## O-vacancy defect with NH added, near the a-SiO2/a-InGaZnO4 heterointerface, depth in a-InGaZnO4 = 6.4 Å, relative to interface 1
DFT-HSE06 results
remark: one site in one model; the passivant doesn't stay bonded at the defect
net spin polarization N↑ − N↓ in charge state +2: 0.00 Bohr magnetons

## C_Si near the interface of SiO2 with the polar (0001) and (000-1) faces of 4H-SiC, distance 3.2 Å into the 4H-SiC layer from interface 1, 4H-SiC Si-face (0001) / SiO2, site with 4 bonds to C
DFT-HSE06 results
remark: one site in one model
net spin polarization N↑ − N↓ in charge state 0: 0.00 Bohr magnetons
shortest interatomic distance from the C atom to a bonded neighbor, C, charge state 0: 1.656 angstrom
q_IAO(C), charge state 0: 0.10 e